crystal & space group & system & theory & result \\
\hline
WS3 & Pbcn, No. 60 & pressure: 1 GPa & rev-vdW-DF2 & longest S bond length in the first coordination shell 2.337 Å; volume strain ε_V -3.931 % \\
Sn6S5 & C2/m, No. 12 & under uniaxial strain of -0.8% in the [001] direction & DFT (r2SCAN) & longest S bond length in the first coordination shell 3.384 Å; mean transverse normal strain 0.341 % \\
C17H22O5S & P1 & at 3 GPa & rVV10 & longest S bond length in the first coordination shell 1.844 Å; volume strain ε_V -12.19 % \\
Pb7S5Se2 & C2/m, No. 12 & -1.5% biaxial strain parallel to (001) & hybrid DFT (HSE06) & longest S bond length in the first coordination shell 3.000 Å; ε_⊥ (normal to the (001) plane) 1.276 % \\